PET-MAD corrected by r²SCAN+rVV10, by classical dynamics at 300 K run on AlNOF4 in No. 7, temperature: 600 finished: αL(300 K) from MD with a DFT-corrected MLIP = 31.3 ppm/K